First-principles data

| crystal | space group | theory | remark | average electron effective mass [m0] |
|---|---|---|---|---|
| InGeAsS | P3m1 | r²SCAN+D3(BJ) | - | 0.14 |
| InGaTeS5 | P1, No. 1 | PBEsol | doubtful: it relaxed to a cell whose proportions differ from the given one's by over 8% | 0.87 |
| HfGeO4 | P-421m, No. 113 | r²SCAN | - | 0.47 |
| K2PBr5 | C2 | PBEsol | doubtful | 0.82 |
| Mg2HgZn2Te5 | R3m, No. 160 | r²SCAN | - | 0.11 |
| SrSnSSe | Pmm2, No. 25 | r²SCAN | - | 0.31 |
| Bi2SnSe5 | P1, No. 1 | TM | - | 0.55 |
| Au3VTe4 | P-43m | LAK | doubtful | 3.00 |
| CsCuC2 | P4/mmm, No. 123 | HLE16 | - | 0.65 |
| In2NbVO8 | P2, No. 3 | r²SCAN | - | 2.32 |
| Ca2Y2AgAuSe2Te4 | Amm2, No. 38 | PBEsol | - | 0.57 |
| K2SnH6 | P-3m1, No. 164 | rMS-RPBEl | - | 0.43 |
| NaLiCdSnTe4 | I-4, No. 82 | vdW-DF-cx | doubtful | 0.24 |
| Sn2GeSTe2 | P3m1, No. 156 | GLLB-SC | - | 0.28 |
| KIn3As2Te2 | P-4m2, No. 115 | r²SCAN | - | 0.10 |
| Rb2MnCl5Br | I4mm, No. 107 | PBEsol | doubtful | 0.80 |